Computed values

GGA-PBEsol gives Li4BaBi2 [R-3m, #166] a ΘD (elastic) of 221.8 K.
SevenNet-l3i5 (machine-learned potential) gives La4Cu2LiZnSi4 [Imm2, #44] a ΘD (elastic) of 292.4 K.
SOGGA gives TiZn2Si [P4/mmm, #123] a ΘD (elastic) of 512.6 K.
GGA-PBEsol predicts that Zn2TiSe2S2 [Fmm2, #42] has a ΘD (elastic) of 242.3 K and a hole effective mass (harmonic mean over directions) of 0.693 m_0.
HSE predicts that InGaTe [P3m1, #156] has a ΘD (elastic) of 181.5 K.
HSE predicts that TlPbI3 [R-3, #148] has a ΘD (elastic) of 68.97 K.
HSE gives Sc2SbSe [P4/mmm, #123] a ΘD (elastic) of 354.5 K.
GGA-PBEsol predicts that Sr2PtCu [R3m, #160] has a ΘD (elastic) of 148.5 K.